- ReCs$_2$F$_6$ [P$\bar{3}$m1], +0.75% (0001) biaxial strain: r²SCAN largest spin moment on one atom 2.568 μB, energy relative to the unstrained cell 0.089 meV/atom, mean in-plane stress, positive in tension 0.357 GPa
- CuAs$_2$O$_6$ [P$\bar{1}$]: r²SCAN largest spin moment on one atom 0.638 μB
- Magnéli phase V$_8$O$_{15}$, uniaxial [010] strain of +1.5%: HSE06 largest spin moment on one atom 1.425 μB
- CuFeAg$_2$Sb$_2$O$_8$ [P$\bar{4}$]: HSE06 (remark: doubtful: it relaxed to a cell whose proportions differ from the given one's by over 8%) largest spin moment on one atom 3.543 μB
- PtRuF6 [P312], on the lattice of NiRuF6: r²SCAN largest spin moment on one atom 0.798 μB
- VLiBr$_4$ [P2/m], spin spiral, turn angle 120°: rVV10 largest spin moment on one atom 1.889 μB
- GaCrB$_2$O$_6$ [R$\bar{3}$]: PBEsol+SOC largest spin moment on one atom 2.803 μB, largest orbital moment on one atom, in size 0.031 μB
- Pt$_3$CrTe$_8$ [C2/m]: HSE06 largest spin moment on one atom 3.228 μB
- LaMnSbO6 [P312], +1% biaxial strain in the (0001) plane: PBEsol largest spin moment on one atom 2.702 μB, magnetocrystalline anisotropy (positive for an easy axis) 0.003 meV/atom, magnetocrystalline anisotropy per volume (positive for an easy axis) 0.042 MJ/m³, orbital moment of the most magnetic element -0.023 μB, energy relative to the unstrained cell 2.100 meV/atom, mean in-plane stress, positive in tension 2.747 GPa
- NpI$_3$, two-dimensional (2D) nanosheet: PBEsol largest spin moment on one atom 3.801 μB
- PrSCl [P4/nmm], +2.4% [110]/[001] shear strain: HSE06 largest spin moment on one atom 1.906 μB
- Ti$_2$CrTe$_4$ [C2/m], parallel magnetic moments: LDA largest spin moment on one atom 2.622 μB